Relaxed structures from a DFT study of S on C's site at the Si core of the Frank partial of vacancy type in SiC (P63mc)

They can include metastable forms and reference structures, such as a clean host or a free molecule. Learned potentials proposed many of the starting structures, and made any amorphous part.

The defect in the dipole's cell (C359SSi360), relaxed in r2SCAN:
720
Lattice="15.9459 -19.0004 0.0069 16.0182 19.0004 0.1043 0 0 12.3107" pbc="T T T"
C 21.254 -8.997 0.05
C 14.196 -6.484 0.045
Si 24.799 -8.042 0.066
C 19.481 -6.546 0.062
Si 15.984 -5.924 0.059
Si 21.236 -5.863 0.066
C 16.029 -4.057 0.088
C 21.251 -4.001 0.08
C 10.708 -3.705 0.061
Si 17.795 -3.434 0.088
Si 12.548 -3.332 0.091
C 17.868 -1.564 0.112
Si 16.13 -0.933 0.129
Si 21.343 -0.903 0.101
C 16.112 0.931 0.149
C 21.239 0.919 0.147
Si 19.52 1.544 0.135
C 8.987 2.865 0.114
C 14.288 3.41 0.143
C 19.483 3.42 0.115
Si 10.733 3.746 0.143
Si 21.244 3.974 0.105
Si 16.028 4.054 0.126
C 10.688 5.604 0.108
Si 7.122 5.747 0.064
C 21.274 5.844 0.092
C 16.008 5.929 0.106
Si 12.458 6.373 0.108
Si 17.77 6.567 0.098
C 7.129 7.654 0.063
C 12.468 8.251 0.091
C 17.768 8.461 0.084
Si 10.661 8.679 0.084
Si 15.992 9.073 0.085
C 10.663 10.56 0.068
C 12.688 -1.508 0.166
Si 10.979 -0.868 0.221
Si 14.382 1.55 0.179
C 11.038 0.92 0.278
Si 9.22 1.024 0.388
Si 6.357 0.23 1.224
C 7.997 -3.317 1.407
Si 4.458 -2.307 1.426
C 4.493 -0.357 1.354
Si 0.801 0.318 1.448
C 16.795 -16.753 1.486
Si 13.423 -15.894 1.498
C 18.625 -14.199 1.525
C 13.256 -14.012 1.518
Si 15.067 -13.457 1.524
Si 20.415 -13.516 1.549
C 15.052 -11.555 1.547
C 9.733 -11.09 1.527
Si 13.292 -10.808 1.542
C 7.945 -8.383 1.506
Si 11.515 -8.139 1.542
C 6.164 -5.673 1.48
Si 7.969 -5.222 1.465
C 2.629 -2.904 1.457
C 6.351 2.285 1.48
Si 2.68 2.88 1.478
C 20.405 -11.587 1.574
Si 18.615 -10.991 1.562
C 18.6 -9.094 1.578
C 13.269 -8.923 1.556
C 23.925 -8.749 1.602
Si 16.834 -8.45 1.575
Si 22.12 -8.304 1.594
C 16.844 -6.565 1.595
C 22.118 -6.438 1.604
C 11.52 -6.26 1.556
Si 18.612 -5.933 1.603
Si 13.34 -5.826 1.586
Si 23.865 -5.71 1.605
C 18.645 -4.063 1.623
C 13.397 -3.979 1.625
C 23.842 -3.89 1.607
Si 15.183 -3.414 1.631
Si 20.396 -3.401 1.622
Si 9.816 -3.008 1.603
Si 25.491 -2.971 1.605
C 29.117 -2.958 1.595
C 20.485 -1.545 1.64
Si 24.189 -1.093 1.598
C 30.903 -0.315 1.576
Si 27.13 0.141 1.578
C 25.275 0.44 1.554
S 27.355 2.479 1.604
Si 8.04 3.308 1.628
C 22.093 3.351 1.643
Si 23.864 3.801 1.609
C 8.03 5.218 1.615
C 23.93 5.65 1.614
C 18.639 5.93 1.638
Si 25.735 6.023 1.622
Si 9.779 6.097 1.64
Si 15.125 6.533 1.643
Si 20.414 6.501 1.63
C 9.798 7.98 1.625
Si 7.984 8.374 1.605
C 15.123 8.42 1.627
C 20.417 8.388 1.619
Si 23.988 8.729 1.618
Si 13.33 8.937 1.627
Si 18.655 9.072 1.62
C 13.32 10.836 1.611
C 18.642 10.973 1.607
Si 11.51 11.293 1.606
Si 22.2 11.416 1.605
Si 16.859 11.627 1.607
C 11.496 13.207 1.599
C 16.842 13.551 1.594
Si 13.221 14.065 1.597
Si 18.639 14.17 1.584
Si 14.977 16.736 1.579
C 15.273 -1.552 1.669
Si 13.548 -0.913 1.702
Si 18.727 -0.934 1.651
C 13.56 0.927 1.73
C 18.673 0.928 1.673
Si 22.188 1.483 1.691
Si 16.947 1.561 1.683
C 11.675 3.322 1.693
C 16.888 3.439 1.666
Si 13.408 3.989 1.678
Si 18.637 4.05 1.654
C 13.37 5.84 1.65
C 9.947 -1.178 1.79
Si 11.824 1.507 1.79
C 8.761 -0.069 2.038
C 7.281 -0.561 2.609
Si 7.18 -2.51 2.902
Si 3.571 0.304 2.928
C 14.072 -16.692 3.049
Si 15.917 -16.094 3.046
Si 8.845 -7.844 3.045
C 8.832 -5.947 3.021
Si 5.312 -4.948 3.012
C 5.345 -3.003 2.974
C 1.722 -0.327 2.974
C 3.592 2.237 3.008
Si 5.411 2.909 3.029
C 15.925 -14.167 3.06
Si 17.728 -13.549 3.07
Si 12.395 -13.277 3.077
C 17.723 -11.633 3.096
C 12.39 -11.374 3.077
Si 15.952 -10.958 3.094
Si 21.269 -10.883 3.121
Si 10.637 -10.557 3.07
C 15.939 -9.068 3.108
C 21.254 -8.997 3.128
C 10.602 -8.671 3.075
Si 14.182 -8.358 3.102
Si 19.476 -8.431 3.123
Si 24.799 -8.042 3.144
C 14.196 -6.483 3.123
C 19.481 -6.546 3.14
C 24.799 -6.172 3.144
Si 15.984 -5.924 3.137
Si 21.236 -5.863 3.145
Si 10.661 -5.567 3.094
Si 26.518 -5.274 3.146
C 10.708 -3.705 3.138
Si 22.988 -3.315 3.15
C 26.492 -3.347 3.145
Si 28.17 -2.394 3.148
C 23.147 -1.425 3.148
C 28.078 -0.332 3.137
Si 29.977 0.329 3.116
Si 24.44 1.249 3.098
C 5.387 4.871 3.081
Si 7.122 5.747 3.142
C 7.129 7.654 3.141
C 10.663 10.56 3.147
C 21.304 10.847 3.145
C 15.976 10.977 3.149
Si 14.176 11.543 3.148
Si 19.537 11.584 3.143
C 14.15 13.483 3.138
C 19.528 13.506 3.126
Si 15.93 14.178 3.132
C 15.906 16.111 3.119
Si 17.731 16.745 3.1
C 16.029 -4.057 3.165
C 21.251 -4.001 3.158
Si 17.795 -3.434 3.166
Si 12.548 -3.332 3.168
C 17.868 -1.564 3.19
C 12.688 -1.509 3.244
Si 16.13 -0.933 3.207
Si 21.344 -0.903 3.181
C 16.112 0.931 3.227
C 21.245 0.919 3.222
Si 19.524 1.544 3.21
C 8.987 2.865 3.192
C 24.676 3.106 3.154
C 14.288 3.41 3.22
C 19.484 3.419 3.192
Si 10.732 3.746 3.221
Si 21.245 3.973 3.183
Si 16.029 4.054 3.204
C 26.603 5.294 3.179
C 10.688 5.604 3.186
C 21.275 5.844 3.17
C 16.008 5.929 3.184
Si 23.067 6.331 3.16
Si 12.458 6.373 3.186
Si 17.77 6.567 3.175
C 23.076 8.207 3.156
C 12.468 8.251 3.169
C 17.768 8.461 3.161
Si 10.66 8.68 3.162
Si 21.317 8.955 3.156
Si 15.992 9.073 3.163
Si 10.979 -0.868 3.298
Si 14.382 1.55 3.257
C 11.038 0.92 3.355
Si 26.424 3.453 3.381
Si 9.22 1.024 3.466
Si 6.357 0.23 4.302
C 4.493 -0.358 4.432
Si 7.969 -5.221 4.542
C 7.997 -3.316 4.484
C 2.629 -2.903 4.535
Si 4.458 -2.307 4.504
Si 0.796 0.319 4.527
C 16.798 -16.754 4.572
C 18.624 -14.199 4.605
C 13.242 -14.027 4.599
Si 15.044 -13.478 4.606
Si 20.414 -13.516 4.628
C 15.047 -11.564 4.625
C 9.729 -11.078 4.61
Si 18.614 -10.992 4.642
Si 13.292 -10.811 4.623
C 13.268 -8.924 4.633
C 7.944 -8.381 4.585
Si 11.515 -8.139 4.62
C 11.52 -6.26 4.633
C 6.164 -5.673 4.558
C 25.287 0.464 4.634
C 6.351 2.285 4.558
Si 2.679 2.879 4.559
C 20.405 -11.588 4.652
C 18.6 -9.095 4.656
C 23.925 -8.748 4.681
Si 16.834 -8.45 4.653
Si 22.12 -8.304 4.672
C 16.845 -6.565 4.673
C 22.118 -6.438 4.682
Si 18.612 -5.932 4.681
Si 13.34 -5.826 4.664
Si 23.865 -5.709 4.684
C 18.645 -4.063 4.701
C 13.397 -3.979 4.703
C 23.843 -3.891 4.686
Si 15.183 -3.414 4.709
Si 20.396 -3.4 4.7
Si 9.816 -3.008 4.681
Si 25.489 -2.966 4.685
C 29.12 -2.956 4.682
C 15.273 -1.552 4.747
C 20.485 -1.544 4.719
Si 24.218 -1.081 4.677
Si 18.728 -0.933 4.729
C 30.898 -0.31 4.654
Si 27.172 0.504 4.67
C 18.676 0.928 4.75
C 27.376 2.535 4.705
Si 29.197 3.044 4.695
Si 8.04 3.308 4.706
C 16.888 3.439 4.743
C 22.079 3.352 4.727
Si 23.847 3.799 4.711
Si 18.638 4.05 4.731
C 8.03 5.218 4.693
C 23.928 5.653 4.697
C 13.37 5.84 4.728
C 18.638 5.929 4.715
Si 25.736 6.04 4.728
Si 9.779 6.097 4.718
Si 15.125 6.533 4.721
Si 20.413 6.501 4.708
C 9.798 7.98 4.703
Si 7.984 8.375 4.683
C 15.123 8.42 4.705
C 20.417 8.388 4.696
Si 23.986 8.732 4.698
Si 13.329 8.937 4.705
Si 18.654 9.073 4.697
C 13.319 10.837 4.69
C 18.642 10.974 4.685
Si 11.51 11.295 4.685
Si 22.2 11.417 4.683
Si 16.859 11.628 4.685
C 11.496 13.21 4.679
C 16.843 13.552 4.672
Si 13.22 14.07 4.679
Si 18.639 14.17 4.662
Si 14.976 16.743 4.66
Si 13.548 -0.913 4.779
C 13.56 0.927 4.807
Si 22.184 1.484 4.776
Si 16.948 1.561 4.76
C 11.675 3.322 4.77
Si 13.407 3.989 4.756
C 9.947 -1.177 4.868
Si 11.824 1.507 4.868
C 8.761 -0.069 5.115
C 7.281 -0.561 5.687
Si 7.18 -2.51 5.979
Si 3.569 0.304 6.006
C 14.048 -16.689 6.11
Si 15.881 -16.095 6.113
C 15.92 -14.17 6.137
Si 17.721 -13.552 6.147
Si 12.384 -13.283 6.145
Si 8.846 -7.843 6.123
C 8.832 -5.946 6.099
Si 5.312 -4.947 6.09
C 5.346 -3.003 6.052
C 1.721 -0.327 6.053
C 3.592 2.237 6.087
Si 5.41 2.908 6.107
C 17.721 -11.635 6.173
C 12.387 -11.373 6.156
Si 15.949 -10.962 6.169
Si 21.268 -10.883 6.199
Si 10.639 -10.554 6.151
C 15.938 -9.07 6.185
C 21.254 -8.997 6.205
C 10.603 -8.667 6.154
Si 14.181 -8.359 6.179
Si 19.476 -8.431 6.201
Si 24.799 -8.04 6.221
C 14.196 -6.484 6.2
C 19.481 -6.546 6.218
C 24.801 -6.17 6.222
Si 15.983 -5.924 6.215
Si 21.237 -5.862 6.222
Si 10.661 -5.566 6.171
Si 26.519 -5.265 6.223
C 16.029 -4.057 6.243
C 21.252 -4 6.235
C 10.708 -3.704 6.216
Si 17.795 -3.434 6.244
Si 12.549 -3.332 6.246
Si 22.99 -3.31 6.226
C 26.492 -3.335 6.221
Si 28.159 -2.343 6.214
C 23.152 -1.42 6.222
C 28.08 -0.27 6.197
Si 29.962 0.351 6.199
Si 24.447 1.261 6.157
C 24.705 3.104 6.221
C 5.387 4.871 6.159
C 26.605 5.262 6.242
Si 7.122 5.747 6.22
C 21.271 5.845 6.248
Si 23.064 6.331 6.239
C 7.129 7.654 6.219
C 23.074 8.208 6.235
C 12.468 8.251 6.247
C 17.768 8.461 6.239
Si 10.661 8.68 6.24
Si 21.317 8.955 6.234
Si 15.992 9.073 6.24
C 10.663 10.561 6.224
C 21.303 10.847 6.223
C 15.975 10.977 6.227
Si 14.176 11.545 6.227
Si 19.537 11.584 6.221
C 14.151 13.485 6.217
C 19.529 13.506 6.204
Si 15.93 14.181 6.21
C 15.906 16.114 6.197
Si 17.73 16.747 6.178
C 17.868 -1.564 6.267
C 12.688 -1.508 6.321
Si 16.13 -0.933 6.284
Si 21.349 -0.902 6.259
C 16.112 0.931 6.304
C 21.242 0.919 6.303
Si 19.522 1.544 6.29
Si 14.382 1.55 6.334
C 8.987 2.864 6.269
Si 26.532 3.333 6.259
C 14.288 3.41 6.297
C 19.48 3.419 6.272
Si 10.733 3.746 6.299
Si 21.239 3.975 6.265
Si 16.028 4.054 6.281
C 10.688 5.604 6.264
C 16.008 5.929 6.261
Si 12.458 6.373 6.264
Si 17.769 6.567 6.253
Si 10.979 -0.868 6.376
C 11.038 0.92 6.433
Si 9.22 1.024 6.544
Si 6.357 0.23 7.379
C 4.493 -0.358 7.509
C 16.787 -16.753 7.641
C 6.164 -5.673 7.636
Si 7.969 -5.221 7.62
C 7.997 -3.316 7.562
C 2.629 -2.903 7.612
Si 4.458 -2.307 7.581
Si 0.791 0.321 7.604
C 6.351 2.285 7.635
Si 2.671 2.879 7.633
C 18.622 -14.2 7.681
C 13.239 -14.031 7.674
Si 15.037 -13.481 7.68
Si 20.412 -13.517 7.704
C 15.046 -11.565 7.702
C 20.404 -11.588 7.729
C 9.73 -11.088 7.683
Si 18.613 -10.992 7.718
Si 13.291 -10.812 7.698
C 18.6 -9.095 7.734
C 13.268 -8.923 7.711
Si 16.833 -8.451 7.73
C 7.945 -8.382 7.662
Si 22.12 -8.304 7.749
Si 11.516 -8.136 7.697
C 11.52 -6.258 7.711
Si 13.34 -5.826 7.741
C 30.898 -0.306 7.732
C 25.286 0.467 7.706
Si 27.182 0.521 7.734
C 16.843 13.552 7.749
Si 18.639 14.17 7.74
Si 14.973 16.751 7.735
C 23.926 -8.748 7.758
C 16.844 -6.565 7.751
C 22.118 -6.438 7.759
Si 18.612 -5.933 7.758
Si 23.866 -5.707 7.76
C 18.645 -4.063 7.778
C 13.397 -3.979 7.781
C 23.844 -3.89 7.763
Si 15.183 -3.414 7.787
Si 20.396 -3.4 7.777
Si 9.816 -3.008 7.758
Si 25.489 -2.962 7.761
C 29.113 -2.939 7.751
C 15.273 -1.552 7.824
C 20.485 -1.545 7.796
Si 24.22 -1.078 7.752
Si 18.728 -0.934 7.807
C 18.672 0.927 7.828
Si 16.946 1.561 7.838
C 27.378 2.525 7.757
Si 29.192 3.032 7.759
Si 8.04 3.308 7.783
C 11.676 3.322 7.848
C 16.886 3.438 7.821
C 22.088 3.355 7.8
Si 23.869 3.793 7.764
Si 13.408 3.989 7.834
Si 18.634 4.051 7.808
C 8.031 5.218 7.77
C 23.93 5.65 7.769
C 13.37 5.84 7.806
C 18.636 5.93 7.793
Si 25.746 6.015 7.778
Si 9.779 6.097 7.795
Si 15.125 6.533 7.798
Si 20.411 6.502 7.785
C 9.798 7.98 7.78
Si 7.984 8.375 7.76
C 15.123 8.42 7.783
C 20.415 8.389 7.774
Si 23.989 8.729 7.773
Si 13.329 8.937 7.782
Si 18.654 9.073 7.775
C 13.319 10.837 7.767
C 18.642 10.974 7.763
Si 11.51 11.297 7.762
Si 22.2 11.417 7.76
Si 16.859 11.628 7.762
C 11.496 13.213 7.755
Si 13.217 14.08 7.752
C 9.947 -1.177 7.946
Si 13.548 -0.913 7.857
C 13.56 0.928 7.885
Si 11.824 1.507 7.945
Si 22.179 1.488 7.856
C 8.761 -0.069 8.193
C 7.281 -0.561 8.765
C 5.345 -3.003 9.129
Si 7.18 -2.51 9.057
C 1.72 -0.327 9.128
Si 3.569 0.304 9.083
C 14.047 -16.689 9.189
Si 15.881 -16.095 9.184
C 15.919 -14.17 9.213
Si 17.721 -13.552 9.222
Si 12.383 -13.284 9.21
C 12.387 -11.374 9.233
Si 15.949 -10.962 9.244
Si 10.638 -10.554 9.22
C 10.603 -8.668 9.229
Si 8.846 -7.843 9.2
C 8.832 -5.946 9.177
Si 10.661 -5.566 9.249
Si 5.312 -4.947 9.168
Si 24.44 1.261 9.223
C 3.592 2.237 9.161
Si 5.41 2.908 9.183
C 5.387 4.871 9.235
C 17.721 -11.635 9.25
Si 21.268 -10.883 9.276
C 15.938 -9.07 9.263
C 21.254 -8.997 9.283
Si 14.181 -8.359 9.256
Si 19.476 -8.431 9.278
Si 24.799 -8.04 9.299
C 14.196 -6.484 9.278
C 19.481 -6.546 9.295
C 24.801 -6.17 9.299
Si 15.983 -5.924 9.292
Si 21.237 -5.862 9.299
Si 26.519 -5.265 9.3
C 16.029 -4.057 9.321
C 21.252 -4 9.313
C 10.708 -3.704 9.294
Si 17.795 -3.434 9.321
Si 12.549 -3.332 9.324
Si 22.989 -3.31 9.301
C 26.492 -3.336 9.299
Si 28.158 -2.343 9.287
C 17.868 -1.564 9.345
C 23.15 -1.42 9.298
Si 21.347 -0.903 9.335
C 28.077 -0.27 9.277
Si 29.96 0.35 9.274
C 8.987 2.864 9.347
C 24.703 3.104 9.291
Si 26.531 3.332 9.265
C 19.479 3.42 9.346
Si 21.238 3.976 9.333
C 26.605 5.261 9.311
C 10.688 5.604 9.341
Si 7.122 5.747 9.297
C 21.271 5.846 9.324
C 16.008 5.929 9.339
Si 23.064 6.331 9.307
Si 12.458 6.373 9.341
Si 17.769 6.567 9.331
C 7.129 7.654 9.296
C 23.074 8.208 9.31
C 12.468 8.251 9.324
C 17.768 8.461 9.317
Si 10.661 8.68 9.317
Si 21.317 8.955 9.311
Si 15.992 9.073 9.318
C 10.663 10.561 9.301
C 21.303 10.847 9.301
C 15.975 10.977 9.304
Si 14.176 11.544 9.302
Si 19.537 11.584 9.298
C 14.151 13.485 9.289
C 19.529 13.506 9.282
Si 15.93 14.181 9.285
C 15.906 16.113 9.271
Si 17.73 16.747 9.254
C 12.688 -1.508 9.399
Si 16.13 -0.933 9.362
C 16.112 0.931 9.382
C 21.236 0.918 9.38
Si 19.519 1.544 9.367
Si 14.382 1.55 9.412
C 14.288 3.41 9.376
Si 10.733 3.746 9.376
Si 16.028 4.054 9.359
Si 10.979 -0.868 9.454
C 11.038 0.92 9.51
Si 9.22 1.024 9.621
Si 6.357 0.23 10.457
C 7.997 -3.316 10.64
C 4.493 -0.358 10.586
C 16.797 -16.755 10.711
C 13.242 -14.028 10.748
C 7.944 -8.381 10.739
C 6.164 -5.673 10.713
Si 7.969 -5.221 10.698
C 2.629 -2.903 10.69
Si 4.458 -2.307 10.658
Si 0.796 0.318 10.679
C 6.351 2.285 10.712
Si 2.679 2.879 10.707
C 18.624 -14.2 10.757
Si 15.043 -13.478 10.753
Si 20.414 -13.516 10.781
C 15.047 -11.564 10.78
C 20.405 -11.588 10.806
C 9.729 -11.079 10.756
Si 18.614 -10.992 10.794
Si 13.292 -10.811 10.772
C 18.6 -9.095 10.811
C 13.268 -8.924 10.789
C 23.925 -8.749 10.835
Si 16.834 -8.45 10.806
Si 22.12 -8.304 10.826
Si 11.515 -8.139 10.774
C 16.845 -6.565 10.828
C 22.118 -6.438 10.837
C 11.52 -6.26 10.789
Si 18.612 -5.933 10.836
Si 13.34 -5.826 10.819
Si 23.865 -5.709 10.837
C 23.843 -3.891 10.84
Si 9.816 -3.008 10.836
Si 25.488 -2.965 10.837
C 29.12 -2.957 10.819
Si 24.216 -1.082 10.827
C 30.897 -0.31 10.81
C 25.278 0.466 10.781
Si 27.167 0.504 10.8
C 27.374 2.534 10.809
Si 29.196 3.043 10.822
Si 23.845 3.796 10.817
C 8.03 5.218 10.848
C 23.928 5.651 10.843
Si 25.736 6.038 10.828
Si 7.984 8.374 10.837
Si 23.986 8.732 10.849
C 13.319 10.837 10.843
C 18.642 10.974 10.84
Si 11.51 11.295 10.838
Si 22.2 11.417 10.838
Si 16.859 11.627 10.84
C 11.496 13.209 10.831
C 16.843 13.551 10.826
Si 13.22 14.069 10.825
Si 18.639 14.17 10.817
Si 14.976 16.742 10.81
C 18.645 -4.063 10.856
C 13.397 -3.979 10.858
Si 15.183 -3.414 10.864
Si 20.396 -3.401 10.854
C 15.273 -1.552 10.902
C 20.484 -1.545 10.872
Si 13.548 -0.913 10.934
Si 18.727 -0.933 10.884
C 18.672 0.928 10.906
Si 22.175 1.485 10.927
Si 16.946 1.561 10.916
Si 8.04 3.308 10.861
C 11.675 3.322 10.926
C 16.888 3.439 10.899
C 22.076 3.353 10.872
Si 13.407 3.989 10.912
Si 18.637 4.05 10.886
C 13.37 5.84 10.883
C 18.638 5.93 10.871
Si 9.779 6.097 10.873
Si 15.125 6.533 10.876
Si 20.413 6.501 10.862
C 9.798 7.98 10.858
C 15.123 8.42 10.86
C 20.417 8.388 10.852
Si 13.329 8.937 10.86
Si 18.654 9.073 10.853
C 9.947 -1.177 11.023
C 13.56 0.928 10.963
Si 11.824 1.507 11.023
C 8.761 -0.069 11.271
C 7.281 -0.561 11.842
Si 7.18 -2.51 12.135
Si 26.425 3.451 12.145
Si 15.917 -16.095 12.25
Si 5.312 -4.948 12.245
C 5.345 -3.003 12.207
C 1.722 -0.327 12.206
Si 3.571 0.304 12.16
C 3.592 2.237 12.239
C 14.071 -16.691 12.25
C 15.925 -14.168 12.29
Si 17.728 -13.55 12.299
Si 12.395 -13.277 12.278
C 17.723 -11.633 12.328
C 12.39 -11.375 12.311
Si 15.952 -10.957 12.32
Si 10.637 -10.557 12.3
C 15.939 -9.068 12.34
C 10.602 -8.671 12.308
Si 14.182 -8.358 12.333
Si 8.845 -7.844 12.278
C 8.832 -5.947 12.255
Si 10.661 -5.567 12.327
C 28.076 -0.334 12.335
Si 24.43 1.25 12.298
Si 5.411 2.908 12.261
C 5.387 4.871 12.313
C 15.906 16.111 12.349
Si 17.731 16.745 12.332
Si 21.269 -10.883 12.354
Si 19.476 -8.431 12.355
C 24.799 -6.172 12.376
Si 26.518 -5.275 12.377
Si 22.987 -3.314 12.377
C 26.492 -3.347 12.374
Si 28.17 -2.396 12.352
C 23.145 -1.424 12.373
Si 29.975 0.328 12.356
C 24.674 3.105 12.358
C 26.604 5.291 12.375
Si 23.066 6.33 12.386
C 23.076 8.206 12.388
Si 21.317 8.954 12.389
C 21.304 10.847 12.378
C 15.976 10.977 12.382
Si 14.176 11.543 12.38
Si 19.537 11.584 12.376
C 14.15 13.483 12.368
C 19.528 13.505 12.359
Si 15.93 14.178 12.363
